Pb₄O(PO₄)₂ [P2₁/c, monoclinic]
functional: r2SCAN
mean Pb Bader volume: 24.3 Å3
mean P Bader volume: 2.8 Å3
mean O Bader volume: 15.3 Å3

C3H8AgN5S3 [C2/c]
functional: r2SCAN+rVV10
mean Ag Bader volume: 21.7 Å3
mean C Bader volume: 7.8 Å3
mean N Bader volume: 17.3 Å3
mean H Bader volume: 3.0 Å3
mean S Bader volume: 26.1 Å3

La3Mn2N6 [I4/mmm]
functional: r2SCAN
mean La Bader volume: 18.2 Å3
mean Mn Bader volume: 8.4 Å3
mean N Bader volume: 13.1 Å3

Ti5MnCo4 [P4/mmm]
functional: r2SCAN
mean Ti Bader volume: 9.8 Å3
mean Mn Bader volume: 16.2 Å3
mean Co Bader volume: 16.7 Å3